{"formula": "freestanding (100)-oriented monoclinic HfO2 (P21/c) thin film with a thickness of 6 cation layers", "case": "2×1 in-plane supercell, unpassivated", "xc": "r2SCAN+rVV10", "remark": "not checked against measurements", "average bond distance in metal layer 1 counting inward from the surface (mean of top and bottom) [Å]": 2.074, "average bond distance in metal layer 2 counting inward from the surface (mean of top and bottom) [Å]": 2.121, "average bond distance in metal layer 3 counting inward from the surface (mean of top and bottom) [Å]": 2.125}
{"formula": "substrate-free ZrO2 film with a thickness of 6 cation layers, cut parallel to the (001) plane of the polar Pca21 crystal", "case": "polar axis ∥ c, H2O adsorbed on both sides (1 per side per 27 Å² cell), the positive side losing 1 H⁺ per cell to the negative side", "xc": "r2SCAN+rVV10", "remark": "not checked against measurements", "average bond length in cation layer 1 from the positive polar surface [Å]": 2.094, "average bond length in cation layer 2 from the positive polar surface [Å]": 2.152, "average bond length in cation layer 3 from the positive polar surface [Å]": 2.149, "average bond length in cation layer 4 from the positive polar surface [Å]": 2.149, "average bond length in cation layer 5 from the positive polar surface [Å]": 2.149, "average bond length in cation layer 6 from the positive polar surface [Å]": 2.129}
{"formula": "substrate-free Hf0.5Zr0.5O2 film with a thickness of 6 cation layers, cut parallel to the (100) plane of the polar Pca21 crystal", "case": "polar c axis, alternating Hf and Zr planes, 1 O adsorbed as peroxide on each surface per 26 Å² cell", "xc": "r2SCAN+rVV10", "remark": "not checked against measurements", "average bond length in cation layer 1 from the positive polar surface [Å]": 2.105, "average bond length in cation layer 2 from the positive polar surface [Å]": 2.122, "average bond length in cation layer 3 from the positive polar surface [Å]": 2.129, "average bond length in cation layer 4 from the positive polar surface [Å]": 2.130, "average bond length in cation layer 5 from the positive polar surface [Å]": 2.124, "average bond length in cation layer 6 from the positive polar surface [Å]": 2.100}